When orthorhombic AgTlTe (space group Pnma) is calculated with r2SCAN+rVV10, the bulk modulus is 44 GPa. We ran r2SCAN+rVV10 on TlC8F (space group P3) and found that its atomic volume is 11.4 A^3/atom. When monoclinic LiOH·3H2O (space group Pm) is calculated with r2SCAN+D4, the ρ_calc is 1.66 g/cc. When trigonal Ni2FeSi2 (space group P-3m1) is calculated with DFT-r2SCAN, the maximum local moment m_max is 2.21 Bohr magnetons, the μ0M is 0.00 T, the Fermi-level spin polarization magnitude is 0.0 % and the E(lowest non-FM order) − E(FM) is -41.5 meV per magnetic atom.